crystal  space group  method  cell volume per atom [Å3/atom]
Laves phase CsBi2  Fd-3m  r²SCAN+rVV10  38